First-principles data

crystal	space group	case	theory	remark	result
cubic K2NaIrH6	Fm-3m, cubic	Ti substituting for Ir (Ti_Ir), 1 in every 4 substituted	DD-PBE0	doubtful	calculated maximum bandgap in the neighbourhood of the Fermi energy 4.364 eV
tetragonal Mg4ZnGa(110)	P4/mmm, tetragonal	9.2 Å thick	HSE06	doubtful: it includes the strain energy of another functional's geometry	surface energy σ 0.68 J m⁻²
rhombohedral Pd3Au2In2Sn	R3m, rhombohedral	-	HSE06	-	density of electronic states g(E) within roughly 0.2 eV on either side of the Fermi level 0.292 states/eV per atom
trigonal Ca2MgS3	P-3m1, trigonal	-	HSE12s	-	calculated maximum bandgap in the neighbourhood of the Fermi energy 3.646 eV; calculated HOMO-LUMO gap 3.646 eV
cubic MnAl(110)	Pm-3m, cubic	14.4 Å thick	HSE12s	-	work function Φ 4.13 eV
orthorhombic Ba5Ga2Sb	Fmmm, orthorhombic	neutral Sb vacancy (V_Sb), supercell size: 32 atoms	PBEsol	-	density of electronic states g(E) within roughly 0.4 eV on either side of the Fermi level 1.020 states/eV per atom
MgRhPdGa	F-43m	neutral Pd vacancy, 32-atom cell, from the pure elements	PBEsol	-	defect formation enthalpy ΔHf 1.42 eV
hexagonal ScAuSn(10-10)	P6_3mc, hexagonal	3.9 Å thick	r²SCAN	-	work function Φ 4.46 eV
TiV5	C2/m	Hf substituting for Ti, 1 in 4	PBEsol	-	density of electronic states g(E) within roughly 0.4 eV on either side of the Fermi level 1.578 states/eV per atom
monoclinic RbKSe5(010)	Cm, monoclinic	8.4 Å thick	HISS	doubtful: it includes the strain energy of another functional's geometry	surface energy σ 0.17 J m⁻²
tetragonal Zr2Ni2Ag(101)	P4/mbm, tetragonal	8.9 Å thick	HSE06	-	calculated VBM–CBM gap 0.00 eV
hexagonal Cu2Si	P-62m, hexagonal	neutral Si vacancy (V_Si) (site 1 of 2), supercell size: 27 atoms	PBEsol	-	density of electronic states g(E) within roughly 0.4 eV on either side of the Fermi level 0.270 states/eV per atom
MoSCl3	P-1	P substituting for S, 1 in 8	rVV10	-	net spin magnetic moment per cell 7 Bohr magnetons; maximum site-projected spin moment 0.733 Bohr magnetons
Cs3CdCl5	I4/mcm	neutral Cs interstitial, 36-atom cell, from the pure elements	AM05	doubtful: it includes the strain energy of another functional's geometry	defect formation enthalpy ΔHf 0.21 eV
orthorhombic Sr3Pd4Sb4	Pmmm, orthorhombic	-	AM05	-	density of electronic states g(E) within roughly 0.4 eV on either side of the Fermi level 0.343 states/eV per atom
trigonal GaAl3As3Sb	P3m1, trigonal	neutral Al antisite on the Sb site (Al_Sb), supercell size: 32 atoms, reference: pure elements	r²SCAN	doubtful	defect formation enthalpy ΔHf 2.05 eV
tetragonal CdZn3Te4	P-4m2, tetragonal	-	PBEsol0	-	calculated maximum bandgap in the neighbourhood of the Fermi energy 2.466 eV; calculated HOMO-LUMO gap 2.466 eV
BaCaZnSb2	Cmc21	neutral Zn vacancy, 30-atom cell	r²SCAN	-	avg. 1NN radial relaxation around the defect (+ outward, − inward) 0.085 Å; maximum change in position of a host atom 0.251 Å
VRu2Si	P4/mmm	-	r²SCAN+rVV10	doubtful	density of electronic states g(E) within roughly 0.4 eV on either side of the Fermi level 0.627 states/eV per atom; spin polarisation in the vicinity of the Fermi level 82.43 %
hexagonal La2AsSb	P6_3/mmc, hexagonal	-	WC	-	density of electronic states g(E) within roughly 0.2 eV on either side of the Fermi level 0.193 states/eV per atom
monoclinic Hf3Zr2S6Se4	Cm, monoclinic	-	MACE-MPA-0 (machine-learned potential)	doubtful: it includes the strain energy of another functional's geometry	formation energy per atom -1.47 eV atom⁻¹
tetragonal LaNiCuSi2(100)	P4/nmm, tetragonal	6.1 Å thick	r²SCAN+rVV10	-	work function Φ 3.87 eV
monoclinic Hf2Zr2S5Te3	Pm, monoclinic	-	HSE06+D3(BJ)	-	density of electronic states g(E) within roughly 0.4 eV on either side of the Fermi level 0.107 states/eV per atom
tetragonal Y4Cd2MgZnAs4O4	I-42m, tetragonal	-	r²SCAN	-	directional harmonic mean hole mass ⟨1/mh*⟩⁻¹ 0.410 m_0; formation energy referenced to the P-4m2 phases of Y2CdZnAs2O2 and Y2CdMgAs2O2 2.095 meV atom⁻¹